Task: estimate the DFT (PBEsol) result for a (110) surface slab of Mg-Pd-Au-Zn compound MgPdAuZn (thickness ~13 Å, Cu replacing the outermost Au atoms).
Answer: mean nearest-neighbour distance 2.623 Å, thickness d from the bottommost to the topmost atom 11.34 Å and first-neighbor distance from a substitutional site to the film's host atoms 2.541 Å

Task: estimate the HSE06+D3 result for a sheet of SiP [R-3m] (1 layer).
Answer: mean nearest-neighbour distance 2.256 Å, thickness d from the bottommost to the topmost atom 4.308 Å and cell length a 3.512 Å

Task: estimate the DFT (r2SCAN) result for the (10-10) surface of SrAu4CuGa2 [R-3m] (5.1 Å film).
Answer: mean nearest-neighbour distance 2.654 Å, film thickness (nucleus to nucleus) 3.290 Å and separation of the closest pair of atoms 2.551 Å

Task: estimate the DFT (r2SCAN) result for a (001)-oriented surface of monoclinic Ni-Au-Sn compound NiAu2Sn4 [C2/m] (11.5-Å-thick slab).
Answer: mean nearest-neighbour distance 2.604 Å, film thickness (nucleus to nucleus) 10.82 Å and separation of the closest pair of atoms 2.534 Å

Task: estimate the DFT (PBEsol) result for a (100) surface slab of calcium ruthenium copper silicide (CaRuCuSi2) (thickness ~8 Å, La replacing the outermost Ca atoms).
Answer: mean nearest-neighbour distance 2.444 Å, thickness d from the bottommost to the topmost atom 6.454 Å and first-neighbor distance from a substitutional site to the film's host atoms 2.913 Å

Q: What does hybrid DFT (HSE06) give for a (001)-oriented surface of orthorhombic ScAsSe [Pnma] (9.0-Å-thick slab)?
A: The mean nearest-neighbour distance is 2.579 Å, the film thickness (nucleus to nucleus) is 7.893 Å and the separation of the closest pair of atoms is 2.509 Å.

Q: What does r²SCAN+rVV10 give for a sheet of TaMo3Se8 [Pm] (2 layers)?
A: The mean nearest-neighbour distance is 2.534 Å, the thickness d from the bottommost to the topmost atom is 9.784 Å and the avg. interlayer spacing is 6.422 Å.

Q: What does DFT (PBEsol) give for a (001)-oriented surface of NaCl-type ErS (10.9-Å-thick slab) (remark: not the ground state)?
A: The mean nearest-neighbour distance is 2.680 Å, the film thickness (nucleus to nucleus) is 8.398 Å and the separation of the closest pair of atoms is 2.632 Å.

Task: estimate the DFT (r2SCAN) result for a (001)-oriented surface of monoclinic Ni-Cu compound Ni2Cu [C2/c] (4.0-Å-thick slab).
Answer: mean nearest-neighbour distance 2.420 Å, film thickness (nucleus to nucleus) 2.145 Å and separation of the closest pair of atoms 2.400 Å

Q: What does DFT (r2SCAN) give for the (11-20) surface of RbNaHgF6 [P312] (8.8 Å film)?
A: The mean nearest-neighbour distance is 2.107 Å and the film thickness (nucleus to nucleus) is 7.990 Å.

Task: estimate the hybrid DFT (HSE06) result for a (11-20)-oriented surface of trigonal CdBeSSe [P3m1] (9.5-Å-thick slab).
Answer: mean nearest-neighbour distance 2.240 Å, film thickness (nucleus to nucleus) 8.574 Å and separation of the closest pair of atoms 2.051 Å

Task: estimate the DFT (r2SCAN) result for the (10-10) surface of Nb4V2C3 [P31m] (18.2 Å film).
Answer: mean nearest-neighbour distance 2.078 Å, film thickness (nucleus to nucleus) 16.81 Å and separation of the closest pair of atoms 1.949 Å

Task: estimate the hybrid DFT (HSE06) result for a (110)-oriented surface of tetragonal ordered Rb0.8K0.2I [I4/mmm] (14.5-Å-thick slab).
Answer: mean nearest-neighbour distance 3.639 Å, film thickness (nucleus to nucleus) 11.21 Å and separation of the closest pair of atoms 3.519 Å

Q: What does HSE06+D3 give for an isolated sheet of hexagonal zirconium selenide (ZrSe2) [P63mc] (N = 4 layers)?
A: The mean nearest-neighbour distance is 2.684 Å, the thickness d from the bottommost to the topmost atom is 22.42 Å and the avg. interlayer spacing is 6.429 Å.

Q: What does DFT (PBEsol) give for a (100) surface slab of scandium telluride (Sc2Te) (thickness ~8 Å, In replacing the outermost Sc atoms)?
A: The mean nearest-neighbour distance is 2.908 Å, the thickness d from the bottommost to the topmost atom is 5.438 Å and the first-neighbor distance from a substitutional site to the film's host atoms is 2.939 Å.

Task: estimate the DFT (PBEsol) result for a (010)-oriented surface of monoclinic NaSO2Br [P21/m] (11.0-Å-thick slab).
Answer: mean nearest-neighbour distance 1.896 Å, film thickness (nucleus to nucleus) 9.881 Å and separation of the closest pair of atoms 1.469 Å

Q: What does r²SCAN+rVV10 give for an isolated sheet of trigonal tungsten molybdenum oxide (WMo2O8) [P-3m1] (N = 2 layers)?
A: The mean nearest-neighbour distance is 1.788 Å, the thickness d from the bottommost to the topmost atom is 13.02 Å and the avg. interlayer spacing is 6.050 Å.

Task: estimate the DFT (r2SCAN) result for a (110)-oriented surface of orthorhombic rubidium cobalt nickel sulfide (Rb2Co2NiS4) [Fmmm] (4.9-Å-thick slab).
Answer: mean nearest-neighbour distance 2.391 Å, film thickness (nucleus to nucleus) 5.133 Å and separation of the closest pair of atoms 2.115 Å

Task: estimate the DFT (r2SCAN) result for a (110)-oriented surface of cubic Mg-Sc-Ir-Ni compound MgScIrNi [F-43m] (8.8-Å-thick slab).
Answer: mean nearest-neighbour distance 2.605 Å, film thickness (nucleus to nucleus) 7.048 Å and separation of the closest pair of atoms 2.523 Å

Task: estimate the DFT (r2SCAN) result for a (110)-oriented surface of tetragonal Sc-Rh-In compound Sc4Rh5In [P4/mmm] (4.5-Å-thick slab).
Answer: mean nearest-neighbour distance 2.619 Å, film thickness (nucleus to nucleus) 2.755 Å and separation of the closest pair of atoms 2.577 Å

Q: What does DFT (r2SCAN) give for a (110)-oriented surface of monoclinic Ti-Ta-W compound Ti4Ta4W3 [C2/m] (13.4-Å-thick slab)?
A: The mean nearest-neighbour distance is 2.664 Å, the film thickness (nucleus to nucleus) is 12.61 Å and the separation of the closest pair of atoms is 2.607 Å.

Task: estimate the DFT (r2SCAN) result for a (110)-oriented surface of tetragonal strontium gold arsenide (SrAuAs) [I41md] (12.4-Å-thick slab).
Answer: mean nearest-neighbour distance 2.753 Å, film thickness (nucleus to nucleus) 11.51 Å and separation of the closest pair of atoms 2.452 Å

Task: estimate the DFT (r2SCAN) result for a (110)-oriented surface of cubic cobalt nickel zinc germanide (CoNiZnGe) [F-43m] (6.0-Å-thick slab).
Answer: mean nearest-neighbour distance 2.447 Å, film thickness (nucleus to nucleus) 4.484 Å and separation of the closest pair of atoms 2.392 Å

Task: estimate the DFT (r2SCAN) result for a (111)-oriented surface of cubic Mg-Ga compound Mg3Ga [Pm-3m] (10.0-Å-thick slab).
Answer: mean nearest-neighbour distance 2.997 Å, film thickness (nucleus to nucleus) 7.679 Å and separation of the closest pair of atoms 2.966 Å